Simulation summary

When monoclinic Cs2SSe3Sn2Sr (space group Cm) is calculated with hybrid DFT (HSE06), the heat of formation is -1.2 eV/atom.
When tetragonal GeIr2PY (space group I4mm) is calculated with PET-OMat-S (machine-learned potential), the heat of formation is -0.9 eV/atom.
We ran vdW-DF2 on MgScCo4 (space group F-43m) (remark: doubtful: it includes the strain energy of another functional's geometry) and found that its heat of formation is -0.2 eV/atom.
We ran hybrid DFT (HSE06) on tetragonal Bi4CdMgSn2 (space group I-4) and found that its heat of formation is 0.0 eV/atom.
We ran r2SCAN+SOC on Ag2ZnSiS2Se2 (space group Fmm2) and found that its heat of formation is -0.5 eV/atom.
When InPt2Si2 (space group C2/m) is calculated with DFT-PBEsol, the heat of formation is -0.5 eV/atom.
When rhombohedral Ca2Rh3Zn (space group R-3m) is calculated with MS-B86bl, the heat of formation is -0.4 eV/atom.
When rhombohedral SSn5Te4 (space group R-3m) is calculated with MACE-MPA-0 (machine-learned potential), the heat of formation is -0.3 eV/atom.
When tetragonal AlInMn2 (space group P4/mmm) is calculated with SCAN+rVV10 (remark: doubtful), the heat of formation is -0.1 eV/atom.
When trigonal Al2Ga4PSb5 (space group P3m1) is calculated with hybrid DFT (HSE06), the heat of formation is -0.3 eV/atom.
When orthorhombic Br2ClCs2I3Pb (space group Fmm2) is calculated with PET-OMat-S (machine-learned potential), the heat of formation is -1.2 eV/atom.
We ran HSE06+D3(BJ) on trigonal NbS3TeV (space group P3m1) and found that its heat of formation is -1.0 eV/atom.